First-principles data

Crystal & Space group & Theory & Computed smallest direct gap [eV] \\
\hline
CaAl$_2$ZrO$_6$ & R3 & HSE06 hybrid DFT & 6.119 \\